Calculated properties

Formula	Space group	Case	Functional	Density of states within about 0.4 eV of the Fermi level [states/eV per atom]
Ag2In4Sc	P4/mmm	cadmium-on-indium substitution, 1-in-16 replacement	LDA	0.387
SrCaIr2Si2	P4mm	Co substituting for Ir, 1 in 8	r2SCAN	0.447